First-principles data

ZrSSe (Pmn2$_{1}$, No. 31), ultrathin sheet, 5-layer-thick film by DFT (LDA) (remark: doubtful: the result may owe much to the strain of another method's geometry) → ionisation energy 5.90 eV
Ca$_{2}$GeS$_{4}$ (Fddd, No. 70), (001) face, film 3.8 angstroms in thickness by DFT-r2SCAN → ionisation energy 6.17 eV
HgZnS$_{2}$ (mercury zinc sulfide) (Pna2$_{1}$, No. 33), (010) face, film 11.9 angstroms in thickness by r2SCAN+SOC → ionisation energy 6.08 eV
lead hexafluorozirconate (PbZrF$_{6}$) (Cmme, No. 67), (110) face, film 15.6 angstroms in thickness by DFT-r2SCAN → ionisation energy 8.73 eV